{"compound": "silicon-I", "system": "substitutional Ta impurity (Ta_Si), charge -1, spin 1, about Td symmetry, nucleus: Ta with 4 Si at 2.49 Å, part of the defect and with the most spin", "method": "PBEsol on HSE06 geometries", "remark": "transition-metal guests' couplings missed their lab check; much of the isotropic part may be the PAW potential's error; the PAW potential made test molecules' isotropic parts too large; the orbital term is left out, and may be large; the isotropic part lacks core polarization", "isotropic ¹⁸¹Ta hyperfine coupling a [MHz]": -27.6}